{"formula": "Mg2SeTe", "sg": "R-3m, No. 166", "case": "+0.5% [1-100] uniaxial strain", "xc": "HSE06", "calculated band gap [eV]": 1.13}